Calculated properties

With PBEsol, we obtain for the band of the Si-Cl stretch of Cl bonded to Si (mixed with the motion of the slab's own bonds; one mode per cell) at the reacting site after the step HfCl4 → HfCl3* + Cl* on bare Si(100), with buckled dimers (p(2×2)) (1.2 nm² cell) (remark: the product may have lower forms) a harm. freq. of 520 cm⁻¹.